Calculated properties

| compound | case | theory | result |
|---|---|---|---|
| ordered Zr0.5Ti1.5Te2P | atomically thin sheet | GGA-PBEsol | electronic DOS in a window of about ±0.4 eV centered on the Fermi energy 0.461 states/eV per atom; E_mix (reference: Ti2Te2P and Zr2Te2P sheets of the same type) 12.74 meV/atom |
| (001) tetragonal tungsten disilicide surface | 7.8 Å thin film | DFT-LDA | electronic DOS in a window of about ±0.2 eV centered on the Fermi energy 0.618 states/eV per atom |